Computed values

fourth transition state in the aqueous cleavage of the Si-N bond of Si(NH2)F2-N(SiH3)2 (a cluster model of silicon nitride) by HO2⁻ (keeping its O-O bond), 3 further explicit waters, etchant at 1 mol/L, associative path; at this point: 2 H transfers / ωB97M-V/SMD//B3LYP-D4 / Si–N(leaving group) Wiberg bond index 0.61 / q_IAO(central Si) 1.84 e / IAO partial charge of the leaving nitrogen atom -1.32 e
the reaction SiH3Cl* → SiH3* + Cl* on Si-terminated TaSi2(10-12) precovered with 7.9 CH3 per nm², 1.53 nm² cell / rev-vdW-DF2 (remark: this method missed its lab check on clean surfaces' barriers; the layer has a lower arrangement that the search missed; the barrier may be far too high, as the path may not begin at the reactant's lowest pose; the saddle has no imaginary mode on a rigid slab; the surface itself rearranges; further bonds break past the saddle) / E_TS − E(gas-phase reactant) 0.53 eV / change in apparent activation energy relative to the clean surface, both measured from the gas phase 1.24 eV
Ru(0001), with a quarter layer of O in hcp hollows (2×2), band of the rock of CH3 bonded to C (mixed with the twist of CH2 bonded to C and two Ru; the 4th highest in wavenumber of 4 such; one mode per cell) at the reacting site after the step ZnEt2 → ZnEt* + Et*, 1.0 nm² cell / GGA-PBEsol (remark: not checked against measurements; the product may have lower forms) / IR intensity per cell from the dynamic dipole normal to the surface 0.0 km/mol
SiO2(101) (α-cristobalite, 4.9 OCH3 nm⁻²), Cl atom (in CH3AlCl; bonded to Al) of reacted AlMe2Cl (split into CH3AlCl (on O) and C2H6 (with CH3 from the slab, with no bond to the surface)), adsorbed at a surface density of 0.61 × 10¹⁴ per cm² / HSE06 ΔSCF on r²SCAN+rVV10 geometries (remark: not checked against measurements; other products may be lower) / Cl 2p3/2 core-electron binding-energy shift relative to molecular dimethylaluminium chloride in the gas phase, Cl bound to Al -2.05 eV
AlN, S substituting for N paired with Sc substituting for Al, charge-state-specific ground-state geometry / DD-r²SCAN (remark: not checked against measurements) / lowest principal elastic dipole moment at charge 0 (positive sign: defect expands the lattice) 23.1 eV / middle principal value of the elastic dipole tensor P_ij at q = 0 (positive = expands the crystal) 28.6 eV / elastic dipole tensor, max. principal value (q = 0, > 0 for expansion) 31.7 eV
cubic Ir (Fm-3m), O-S pair (both atoms off-center substitutionals on Ir sites), supercell of 108 sites, O and S 2.82 Å apart on sites 2.72 Å apart, no host atom adjacent to both, 3 Ir around O, 4 Ir around S / PBEsol on rescaled r²SCAN geometries (remark: the same calculation in r2SCAN missed its lab check on indium's pairs in Cu and Ag; may include binding to the vacancies beside the guests) / E_b (positive if bound) 0.855 eV
La/P co-substituted Pca2₁ HfO2 (La on 3.12% of cation sites, P on 3.12% of cation sites), fully relaxed, one Hf30LaPO64 special quasirandom structure (SQS), single-domain, x_1 along the long axis and x_3 along P, with P referenced to fluorite / GGA-PBEsol (remark: not checked against measurements) / piezoelectric modulus e33 -1.15 C/m2 / piezoelectric modulus e31 -1.64 C/m2 / piezoelectric modulus e32 -1.32 C/m2 / piezoelectric modulus e15 -0.15 C/m2 / piezoelectric modulus e24 0.69 C/m2
hydroxyl-terminated bixbyite Y2O3(111) with 3.1 bridging OH groups per square nanometer, F atom (in C2F3O2; bonded to C; one of 2 alike) of the adsorbed product of the step OH* + CF3COOH → O2CCF3* + H2O, adsorbed at a surface density of 0.52 × 10¹⁴ per cm² / r²SCAN ΔSCF on r²SCAN+rVV10 geometries (remark: its lab check passed, but had no case like this; the product may have lower forms) / F 1s core ionization energy (relative to the vacuum level of the surface with no adsorbate, calibrated using one experimental peak) 693.23 eV
Si(100)-(2×1), with one Cl on each dimer atom, etch step Cl(g) → Cl (on its neighbour Si), with the surface's C-Si (the named bond) parted (the first reaction of Cl• near the C-Si dimer bond of (*Si)2(*SiCl)CCl; C in place of the reacting Si atom), 1.18 nm² cell / rev-vdW-DF2//r²SCAN+rVV10 (remark: r2SCAN+rVV10 missed its lab check on barriers; another bond may react more easily; its electronic state is in doubt; semilocal DFT tends to lower or remove radicals' barriers; the etchant has already bound at the start; the saddle may be that of another motion) / forward activation barrier from an intermediate state 0.58 eV
metathesis reaction BBr3 + SiCl(CH3)3 → BBr2Cl + SiBr(CH3)3 in the gas phase / ωB97M-V//ωB97X-D3(BJ) / Eckart tunnelling factor κ at 100 °C for the highest TS 1 / Eckart tunnelling factor κ at 200 °C for the highest TS 1 / Eckart tunnelling factor κ at 300 °C for the highest TS 1 / Eckart tunnelling factor κ at 400 °C for the highest TS 1
β-Si3N4(0001) with 6.0 NH2 and 6.0 NH per nm², etch step (*N)2GeF2 + HF(g) → (*N)GeF3···*NH (HF adding across the Ge-N back bond; once the site has reacted with 1 HF; Ge in place of the reacting Si atom; the site also has a dative bond to *NH2), 1.50 nm² cell / r²SCAN+rVV10 / zero-point energy contribution to the activation energy from the adsorbed state -0.05 eV / ΔZPE of the transition state relative to the separated reactants 0.01 eV / zero-point energy correction to the pre-reaction adsorption energy 0.05 eV / zero-point correction to ΔE_r, infinitely separated reactants to product 0.14 eV
reaction of the HF2⁻ anion with Si(OSiH3)(OH)2–OSiH3 (model compound for SiO2) that cleaves the Si–O linkage in water, +1 explicit H2O, [etchant] = 1 M, associative route / DLPNO-CCSD(T)/CBS//B3LYP-D4 plus ωB97M-V/SMD solvation (remark: this method missed its lab check; with so few waters the separated reactants lie too high, so the etchant seems too reactive) / free energy of the pre-reaction complex with respect to the isolated reactants at 25 °C 12.4 kJ mol⁻¹ / Gibbs free energy of the first transition state (Si-F bond formation) relative to the separated reactants at 25 °C 41.8 kJ mol⁻¹ / Gibbs free energy of the intermediate (adduct) relative to the separated reactants at 25 °C 29.5 kJ mol⁻¹ / G(TS2) − G(separated reactants) for Si–O bond breaking with H transfer at 25 °C 40.6 kJ mol⁻¹ / ΔG of the product complex vs. separated reactants (25 °C) 13.8 kJ mol⁻¹
process HF + Zn(OH)(SH)(H2O)2 → H2S + ZnF(OH)(H2O)2 in the aqueous phase, 1 M in pure H2O, no dissociation, no explicit solvent waters / ωB97M-V/SMD//B3LYP-D4 (remark: checked against only a few measurements; the continuum hydrates HF too weakly) / ΔG_rxn at 25 °C -4.1 kJ mol⁻¹ / ΔE_rxn (electronic) 7.5 kJ mol⁻¹
amorphous In-Ga oxide (In:Ga = 1:5), In atom (with a share of the trapped electrons; neighbours O at 2.10, 2.16 and 2.24 Å; nearest metal Ga at 2.64 Å; 1.35 Å from the defect) at an O vacancy (charge 0; the missing O was bonded to 1 In and 2 Ga; nearest metals In at 1.4 Å, Ga at 1.5 Å, Ga at 2.5 Å, In at 3.4 Å and Ga at 3.6 Å) / HSE06 ΔSCF on r²SCAN geometries (remark: not checked against measurements; a learned potential made the glass) / indium 3d core-level binding energy minus its mean value in the film without defects 0.01 eV
rhombohedral LaAlO3 (R-3c), Hf substituting for Al paired with Sr substituting for La, charge-state-specific ground-state geometry / DD-r²SCAN (remark: not checked against measurements) / (2+/+) thermodynamic transition level above the valence band edge 0.44 eV
SiGe (F-43m) with S on 3.12% of the Si sites (7.3×10²⁰ cm⁻³), ordered alloy, periodic array of neutral dopants, at the undoped r2SCAN lattice, site symmetry -43m, no spin-orbit coupling / HSE06 on r²SCAN geometries (remark: not checked against measurements) / calculated energy gap of the pure host crystal 1.091 eV